1. SiHOC(CH3)(CHC(CH3)(O))* → SiOC(CH3)(CHC(CH3)(O))* + H* on Ni/Si-terminated NiSi(111): r2SCAN+rVV10//rev-vdW-DF2 (remark: not checked against measurements; the surface itself rearranges) reaction energy (each species adsorbed separately) -0.47 eV
2. Al(CH3)2F(ads) → Al(CH3)2(ads) + F(ads) on the Mo(111) surface: optB88-vdW//rev-vdW-DF2 (remark: this method puts whole depositions too far uphill) reaction energy (each species adsorbed separately) 0.57 eV
3. native oxide of molybdenum, modeled as amorphous MoO3 with 4.1 OH per nm², reaction SiMe2(NMe2)2 → SiMe2(NMe2)* + NMe2* (SiMe2(NMe2)2 = bis(dimethylamino)dimethylsilane), simulation cell cross-section 1.46 nm²: rev-vdW-DF2//r2SCAN+rVV10 (remark: not checked against measurements; one patch of a glass that a learned potential made) reaction energy (from the separated reactants to the adsorbed products) -1.40 eV
4. clean C54-TiSi2(001), reaction MoCl5 → MoCl4* + Cl* at a full inhibitor layer of butanal (bound by butanal → C4H7O* + H*; 3.8 per nm²), less one molecule per cell,, simulation cell cross-section 1.57 nm²: rev-vdW-DF2//r2SCAN+rVV10 (remark: not checked against measurements; other bonds change too; the inhibitors move aside, over an unknown barrier; the slab has a lower form) reaction energy (from the separated reactants to the adsorbed products) -3.72 eV
5. CH3NC(CH3)NCH* → CH3NC(CH3)N* + CH* on Ru/Si-terminated RuSi(110) with the CsCl structure: optB88-vdW//rev-vdW-DF2 (remark: not checked against measurements) reaction energy (each species adsorbed separately) 0.11 eV
6. the reaction MoO2Cl* → MoOCl* + O* on Si-terminated hexagonal MoSi2(10-11): RPBE//rev-vdW-DF2 (remark: this method puts whole depositions too far uphill) reaction energy (each species adsorbed separately) 0.08 eV
7. clean Ru(0001) surface, reaction Ru(tmm)(CO)3 → Ru(tmm)(CO)2* + CO* (Ru(tmm)(CO)3 = tricarbonyl(trimethylenemethane)ruthenium) at a full inhibitor layer of thiophene (bound by thiophene → C4H4S*; 2.5 per nm²), simulation cell cross-section 1.57 nm²: rev-vdW-DF2//r2SCAN+rVV10 (remark: not checked against measurements) reaction energy (from the separated reactants to the adsorbed products) -1.35 eV
8. Al(CH3)3I(a) → Al(CH3)3(a) + I(a) on the Al-terminated (110) face of Al3Ti: rev-vdW-DF2 (remark: this method puts whole depositions too far uphill) reaction energy (each species adsorbed separately) -0.37 eV
9. *MoCl4 + *SiI3 → *MoCl3 + *SiClI3 on Si-terminated Mo3Si(110): optB88-vdW//rev-vdW-DF2 (remark: this method puts whole depositions too far uphill) reaction energy (each species adsorbed separately) -0.17 eV
10. β-Si3N4(0001) with surface group densities of 6.0 nm⁻² for NH2 and 6.0 nm⁻² for NH, etch step (*N)2(*NH)Si(SH) + HF(g) + H2O(g) → (*N)2(*NH)SiF + H2O(g) + H2S(g) (HF replacing SH, with H2O as the proton's relay), supercell cross-section 1.50 nm²: HSE06-D3(BJ)//r2SCAN+rVV10 (remark: not checked against measurements) reaction energy (from the separated reactants to the separated products) -0.71 eV, reaction energy (from the separated reactants to the adsorbed products, before desorption) -1.37 eV, desorption energy of both gaseous products 0.66 eV
11. otherwise clean Si0.5Ge0.5(001)-(2×1) coherently strained to Si (−2.0% strain), reaction Cl* + H* → HCl(g) (recombinative desorption) at the two atoms of one dimer (Si-Cl and Si-H), periodic surface cell, 2.36 nm²: rev-vdW-DF2//r2SCAN+rVV10 (remark: not checked against measurements; one random arrangement of the alloy) reaction energy (to the separated products) 2.52 eV
12. bare TiN(100), reaction [C4H7O]* + Ru(tmm)(CO)3 → [C4H7O]Ru(tmm)(CO)2* + CO (Ru(tmm)(CO)3 = tricarbonyl(trimethylenemethane)ruthenium) at a full inhibitor layer of butanal (bound by butanal → C4H7O* + ½ H2; 5.6 per nm²), 1.78 nm² cell: rev-vdW-DF2//r2SCAN+rVV10 (remark: not checked against measurements; the separated products may be too high) reaction energy (from the separated reactants to the separated products) 2.52 eV
13. reaction AlH(N(CH3)2)* → Al(N(CH3)2)* + H* on Al-terminated θ-CuAl2(001): rev-vdW-DF2 (remark: this method puts whole depositions too far uphill) reaction energy (each species adsorbed separately) 0.46 eV
14. amorphous SiO2, reaction Si-O + HF → Si-F + H-O of one molecule with one Si-O bond, at one 1.63 Å bond picked for a low transition state, with the attacked Si bonded to 4 O, and the leaving O to 2 Si at an angle of 125° to the bond: r2SCAN+rVV10 (remark: this method missed its lab check on reaction energies; a learned potential made the glass) reaction energy (from the free gas and the empty glass, negative if favourable) -0.85 eV
15. Rh(C2H5)F5(a) → RhF5(a) + C2H5(a) on the rhodium (111) surface: r2SCAN+rVV10//rev-vdW-DF2 (remark: this method puts whole depositions too far uphill; the energy of spin polarization is rev-vdW-DF2's; the slab's lower magnetic state isn't used) reaction energy (each species adsorbed separately) -0.75 eV
16. the reaction Co(CO)(NO)* → Co(CO)* + NO* on Co/Si-terminated CoSi2(110): optB88-vdW//rev-vdW-DF2 (remark: this method puts whole depositions too far uphill) reaction energy (each species adsorbed separately) -0.82 eV
17. the reaction CH3CC* → CH3* + C2* on Al-terminated RuAl(100): optB88-vdW//rev-vdW-DF2 (remark: not checked against measurements) reaction energy (each species adsorbed separately) 0.14 eV
18. dissociation of adsorbed C2 into 2 C adatoms on Si-terminated TaSi2(10-12): r2SCAN+rVV10//rev-vdW-DF2 (remark: not checked against measurements; the surface itself rearranges) reaction energy (each species adsorbed separately) 0.42 eV
19. reaction Ti(CH3CH(CH2)CH3)(CH3)Cl2* + H* → Ti(CH3)Cl2* + CH3CH(CH3)CH3* on Al-terminated γ-TiAl(110): optB88-vdW//rev-vdW-DF2 (remark: this method puts whole depositions too far uphill) reaction energy (each species adsorbed separately) 0.06 eV
20. organosilicate glass (SiCOH) with one methyl group to each Si (modelled as Si22C22O33H66), reaction Si-O + H2O → Si-OH + H-O of one molecule with one Si-O bond, at one 1.62 Å bond picked for a low transition state, with the attacked Si bonded to 3 O and 1 C, and the leaving O to 2 Si at an angle of 152° to the bond: PBE0-D3(BJ) on r2SCAN+rVV10 geometries (remark: the same calculation in r2SCAN+rVV10 missed its lab check on reaction energies; the glass is a bond-switching model) reaction energy (from the free gas and the empty glass, negative if favourable) 0.06 eV
21. reaction Al(EtCp)(CH3)* → Al(CH3)* + (EtCp)* on Al/Co-terminated CoAl(110): r2SCAN+rVV10//rev-vdW-DF2 (remark: this method puts whole depositions too far uphill; the slab's lower magnetic state isn't used) reaction energy (each species adsorbed separately) 0.18 eV
22. amorphous SiBCN with 8% H (modelled as Si28B24N54C8H10), reaction Si-N + NH3 → Si-NH2 + H-N of one molecule with one Si-N bond, at one 1.67 Å bond picked as typical, with the attacked Si bonded to 3 N and 1 C, and the leaving N to 3 Si at angles of 124° and 140° to the bond: r2SCAN+rVV10 (remark: this method missed its lab check on reaction energies; the glass is a bond-switching model; other bonds change too; this glass's gap and easiest reactions may be those of defects; the attacked bond doesn't fully break) reaction energy (from the free gas and the empty glass, negative if favourable) 2.68 eV
23. OH-terminated amorphous Al2O3 (7.2 OH nm⁻²), reaction O-H* + MoO2Br2 → O-MoO2Br* + HBr at a full inhibitor layer of aniline (bound by aniline + OH* → C6H6N* + H2O; 4.5 per nm²), less one molecule per cell,, simulation cell cross-section 1.11 nm²: optB88-vdW//r2SCAN+rVV10 (remark: not checked against measurements; one patch of a glass that a learned potential made; the slab has a lower form) reaction energy (from the separated reactants to the separated products) 0.59 eV
24. Me-amd* + N2H4* → HMe-amd* + NH2NH* on the Ir(111) surface, HMe-amd: N,N'-dimethylacetamidine, Me-amd: N,N'-dimethylacetamidinate: r2SCAN+rVV10//rev-vdW-DF2 (remark: not checked against measurements) reaction energy (each species adsorbed separately) -0.24 eV
25. OH-terminated amorphous HfO2 (6.7 OH nm⁻²), reaction O-H* + HfCp2Me2 → O-Hf(C5H5)Me2* + CpH (HfCp2Me2 = bis(cyclopentadienyl)dimethylhafnium) at a full inhibitor layer of butanethiol (bound by BuSH + OH* → C4H9S* + H2O; 3.3 per nm²), simulation cell cross-section 1.19 nm²: HSE06-D3(BJ)//r2SCAN+rVV10 (remark: not checked against measurements; a surface atom is drawn up, over an unknown barrier; one patch of a glass that a learned potential made; the separated products may be too high) reaction energy (from the separated reactants to the separated products) 0.83 eV
26. hydroxylated monoclinic ZrO2(-111), with 4.5 bridging OH per nm², carrying the product of MoCl5 → MoCl4* + Cl*, reaction MoCl4* + H2 → MoHCl3* + HCl, simulation cell cross-section 1.33 nm²: HSE06-D3(BJ)//r2SCAN+rVV10 (remark: not checked against measurements; the precursor's own reaction is doubtful; the reference surface relaxed to a lower form) reaction energy (from the separated reactants to the adsorbed products) 1.40 eV, reaction energy (from the separated reactants to the separated products) 1.62 eV, desorption energy of the gaseous product 0.22 eV
27. sp²-hybridized amorphous BN, reaction B-N + HF → B-F + H-N of one molecule with one B-N bond, lowest value found among bonds of this type: rev-vdW-DF2 on r2SCAN+rVV10 geometries (remark: the same calculation in r2SCAN+rVV10 missed its lab check on reaction energies; the glass is a bond-switching model) reaction energy (from the free gas and the empty glass, negative if favourable) -3.54 eV
28. reaction Ta(N(CH3)2)4(NH3)* → Ta(N(CH3)2)4* + NH3* on N-terminated ε-TaN(10-11): RPBE//rev-vdW-DF2 (remark: this method puts whole depositions too far uphill) reaction energy (each species adsorbed separately) -1.95 eV
29. 2×1-reconstructed Si(100) with each dimer atom terminated by one H, reaction Si-H* + CoCp2 → Si-Co(C5H5)* + CpH (ligand exchange on a hydrogen-ended surface), periodic surface cell, 1.18 nm²: RPBE//r2SCAN+rVV10 (remark: not checked against measurements; its electronic state is in doubt) reaction energy (from the separated reactants to the separated products) 1.29 eV, desorption energy of the gaseous product -0.10 eV
30. the reaction Sc(C2H5)Cp2* → ScCp2* + C2H5* on Al/Sc-terminated Al3Sc(111): rev-vdW-DF2 (remark: this method puts whole depositions too far uphill) reaction energy (each species adsorbed separately) -0.49 eV
31. clean W(110) surface, reaction HfCp2Me2 → Hf(C5H5)2Me* + Me* (HfCp2Me2 = bis(cyclopentadienyl)dimethylhafnium) at a full inhibitor layer of (dimethylamino)trimethylsilane (bound by SiMe3(NMe2) → SiC5H14N* + ½ H2; 2.0 per nm²), less one molecule per cell,, simulation cell cross-section 1.48 nm²: rev-vdW-DF2//r2SCAN+rVV10 (remark: not checked against measurements) reaction energy (from the separated reactants to the adsorbed products) -1.87 eV
32. the reaction Me-amd* + HI* → HMe-amd* + I* on Ni(111), HMe-amd: N,N'-dimethylacetamidine, Me-amd: N,N'-dimethylacetamidinate: RPBE//rev-vdW-DF2 (remark: not checked against measurements) reaction energy (each species adsorbed separately) -1.43 eV